DFT results

formula	space group	method	remark	result
MnBe3(1 1 1)	P4/mmm, #123	r2SCAN	-	work function φ 4.94 eV
Gd3Ni7B2	P63/mmc, #194	PBEsol+DMFT at 600 K with a fixed double counting, paramagnetic	-	band gap of the paramagnetic state from DMFT 0.0 eV; m*/m_band (DMFT) 1.21; Sommerfeld constant per formula unit calculated within DMFT 15.1 mJ/(mol K²); max. local √⟨m_z²⟩ (DMFT) 1.05 μ_B; largest long-lived local moment along one axis in paramagnetic DMFT 0.05 μ_B
A15 Ti3Au(1 1 1)	-	PBEsol	-	specific surface energy 2.39 J/m²
ordered Ge0.125Si0.875(0 1 0)	P1, #1	r2SCAN	may be polar	specific surface energy 1.58 J/m²
Cs4V2O7	C2/m, #12	r2SCAN+U	-	compression modulus 30 GPa
ordered In0.5Al0.5Sb	P-4m2, #115	r2SCAN+rVV10	-	magnetic moment per atom 0.00 μ_B/atom
L10 MnGa	-	PBEsol+DMFT at 600 K with a fixed double counting, paramagnetic	-	band gap of the paramagnetic state from DMFT 0.0 eV; max. local √⟨m_z²⟩ (DMFT) 3.22 μ_B; local magnetic moment at long times in dynamical mean-field theory 2.91 μ_B
chalcopyrite MgSnAs2	-	r2SCAN+rVV10	-	mass per unit volume 4.45 g/cm3; formation energy with respect to competing phases -23 meV/atom; E_coh 3.24 eV atom⁻¹